Formula & System & Theory & Remark & Result \\
\hline
amorphous Ga-Zn-O with Ga:Zn = 1:5 & O atom (bonded to 4 Zn; 2.64 Å from the defect) at an O vacancy holding one H (charge +1; as H on metal; the missing O was bonded to 4 Zn; nearest metals Zn at 1.7 Å, Zn at 2.1 Å, Zn at 2.8 Å, Zn at 3.2 Å and Zn at 3.6 Å) & HSE06 on r2SCAN geometries & such values missed their lab check; a learned potential made the glass; includes a lasting rearrangement of the glass & C_Q(¹⁷O) 1.79 MHz \\
amorphous phase of InGaZnO4 (3 K/ps quench) & O atom (bonded to 1 In, 1 Ga and 1 Zn; 2.48 Å from the defect) at an O vacancy holding one H (charge -1; as H on metal; the missing O was bonded to 1 In, 1 Ga and 2 Zn; nearest metals Zn at 1.6 Å, Zn at 1.9 Å, Ga at 2.2 Å, In at 2.6 Å and Ga at 3.0 Å) & HSE06 on r2SCAN geometries & such values missed their lab check; a learned potential made the glass; metals trap two of the electrons, and in HSE06 such forms are almost never as stable as charge +1 & C_Q(¹⁷O) 4.81 MHz \\
amorphous In-Ga oxide (In:Ga = 1:1) & O atom (bonded to 1 In and 3 Ga; 3.93 Å from the defect) at interstitial H (charge -1; as a hydroxyl; nearest metals Ga at 2.5 Å, In at 2.6 Å, Ga at 2.8 Å, In at 3.2 Å and In at 3.3 Å) & LAK on r2SCAN geometries & such values missed their lab check; a learned potential made the glass; metals trap two of the electrons, and in HSE06 such forms are almost never as stable as charge +1 & C_Q(¹⁷O) -3.18 MHz \\
non-crystalline In2O3 & O atom (bonded to 4 In; 3.17 Å from the defect) at an O vacancy holding two H (charge +2; as one H on metal and a hydroxyl; the missing O was bonded to 4 In; nearest metals In at 2.0 Å, In at 2.1 Å, In at 2.7 Å, In at 2.8 Å and In at 3.8 Å) & LAK on r2SCAN geometries & such values missed their lab check; a learned potential made the glass & C_Q(¹⁷O) 1.58 MHz \\
amorphous In-Zn oxide (In:Zn = 1:1) & O atom (bonded to 2 In and 2 Zn; 4.00 Å from the defect) at interstitial H (charge -1; as H on metal; nearest metals Zn at 1.6 Å, In at 2.1 Å, In at 2.3 Å, Zn at 2.6 Å and Zn at 3.1 Å) & LAK on r2SCAN geometries & such values missed their lab check; a learned potential made the glass; usually not the lowest form at this charge; includes a lasting rearrangement of the glass; the sign means little, as η is near 1 & C_Q(¹⁷O) 1.26 MHz \\
amorphous In-Ga-Zn-O (In:Ga:Zn = 1:2:1) & O atom (bonded to 1 In and 2 Ga; 3.85 Å from the defect) at interstitial H (charge +1; as a hydroxyl; nearest metals Ga at 2.5 Å, In at 2.7 Å, Zn at 2.7 Å, In at 2.9 Å and Ga at 2.9 Å) & LAK on r2SCAN geometries & such values missed their lab check; a learned potential made the glass & C_Q(¹⁷O) 4.96 MHz \\
amorphous In-Ga-Zn-O (In:Ga:Zn = 5:1:6) & O atom (bonded to 3 In and 1 Zn; 2.85 Å from the defect) at interstitial H (charge -1; as H on metal; nearest metals Zn at 1.9 Å, In at 2.0 Å, In at 2.2 Å, Zn at 3.2 Å and Ga at 3.3 Å) & r²SCAN & such values missed their lab check; a learned potential made the glass; usually not the lowest form at this charge & C_Q(¹⁷O) 2.61 MHz; ηQ 0.47 \\
amorphous In-Ga-Zn-O (In:Ga:Zn = 1:3:2) & O atom (bonded to 2 Ga and 1 Zn; 2.97 Å from the defect) at interstitial H (charge -1; as H on metal; nearest metals Zn at 1.7 Å, Zn at 2.1 Å, Ga at 2.5 Å, In at 3.2 Å and Zn at 3.4 Å) & HSE06 on r2SCAN geometries & such values missed their lab check; a learned potential made the glass; usually not the lowest form at this charge & C_Q(¹⁷O) 4.58 MHz \\
amorphous Ga-Zn oxide (Ga:Zn = 2:1) & O atom (bonded to 3 Ga; 2.83 Å from the defect) at an O vacancy (charge +2; the missing O was bonded to 3 Ga; nearest metals Ga at 2.2 Å, Ga at 2.2 Å, Ga at 2.8 Å, Ga at 3.3 Å and Zn at 3.4 Å) & HSE06 on r2SCAN geometries & such values missed their lab check; a learned potential made the glass; includes a lasting rearrangement of the glass & C_Q(¹⁷O) 6.80 MHz \\
amorphous In-Ga-Zn oxide (In:Ga:Zn = 3:1:1) & O atom (bonded to 2 In and 1 Ga at 1.86 to 2.07 Å), defect-free, quenched sample 1 & r²SCAN & such values missed their lab check; a learned potential made the glass & C_Q(¹⁷O) 3.64 MHz; ηQ 0.81 \\
amorphous In-Ga-Zn oxide (In:Ga:Zn = 1:4:1) & O atom (bonded to 1 In and 2 Ga; 3.95 Å from the defect) at interstitial H (charge +1; as a hydroxyl; nearest metals Ga at 2.5 Å, Ga at 2.5 Å, Ga at 2.7 Å, Ga at 2.7 Å and Ga at 2.8 Å) & LAK on r2SCAN geometries & such values missed their lab check; a learned potential made the glass & C_Q(¹⁷O) 5.08 MHz \\
amorphous In-Ga-Zn-O (In:Ga:Zn = 1:3:6) & O atom (bonded to 2 In and 1 Zn; to 1 In, 1 Ga and 1 Zn without the defect; 2.67 Å from the defect) at an O vacancy holding two H (charge 0; as two H on metals; the missing O was bonded to 1 Ga and 3 Zn; nearest metals Zn at 2.0 Å, Zn at 2.1 Å, Ga at 2.6 Å, Zn at 2.8 Å and Zn at 3.3 Å) & HSE06 on r2SCAN geometries & such values missed their lab check; a learned potential made the glass & C_Q(¹⁷O) 4.41 MHz \\
amorphous In-Ga-Zn-O (In:Ga:Zn = 5:1:3) & O atom (bonded to 2 In, 1 Ga and 1 Zn; 2.84 Å from the defect) at interstitial H (charge +1; as a hydroxyl; nearest metals Zn at 2.2 Å, Ga at 2.5 Å, In at 2.7 Å, In at 2.7 Å and In at 2.7 Å) & HSE06 on r2SCAN geometries & such values missed their lab check; a learned potential made the glass; the structure isn't a minimum in HSE06 & C_Q(¹⁷O) 2.91 MHz \\
amorphous In-Ga-Zn-O (In:Ga:Zn = 2:3:1) & O atom (bonded to 2 In and 1 Ga at 1.96 to 2.09 Å), defect-free, quenched sample 2 & HSE06 on r2SCAN geometries & such values missed their lab check; a learned potential made the glass & C_Q(¹⁷O) 5.23 MHz \\
amorphous In-Ga-Zn oxide (In:Ga:Zn = 2:2:1) & O atom (bonded to 3 In; 3.08 Å from the defect) at interstitial H (charge -1; as a hydroxyl; nearest metals Zn at 2.4 Å, Ga at 2.5 Å, In at 2.5 Å, In at 3.0 Å and Ga at 3.2 Å) & r²SCAN & such values missed their lab check; a learned potential made the glass; it may ionize in a larger cell; metals trap two of the electrons, and in HSE06 such forms are almost never as stable as charge +1 & C_Q(¹⁷O) 4.49 MHz; ηQ 0.41 \\
amorphous In-Ga-Zn-O (In:Ga:Zn = 10:1:1) & O atom (bonded to 3 In and 1 Ga at 1.84 to 2.28 Å), defect-free, quenched sample 2 & LAK on r2SCAN geometries & such values missed their lab check; a learned potential made the glass & C_Q(¹⁷O) 1.80 MHz \\